DFT results

* HfFeSi₃ (space group C222₁): r²SCAN crystallographic density Dx 7.66 g cm⁻³, energy relative to the most stable decomposition products 44 meV atom⁻¹, cohesive energy 5.48 eV per atom, density of states at the Fermi level 0.23 per eV per atom
* Ca₃PaHf₃TaO₁₄ (space group R3̄m): r²SCAN crystallographic density Dx 7.42 g cm⁻³, energy relative to the most stable decomposition products 10 meV atom⁻¹, cohesive energy 7.25 eV per atom